We ran r²SCAN on interstitial carbon (C<sub>i</sub>) in ordered Ni<sub>2</sub>Ge<sub>0.5</sub>Si<sub>0.5</sub> (Pmn2<sub>1</sub>, #31) and found that its E<sub>bind</sub> (single C interstitial) is -2.71 eV, its change in cell volume induced by one extra carbon atom is 8.0 Å3 and its ΔM<sub>tot</sub> of the cell on adding one C atom is 0.00 μ_B.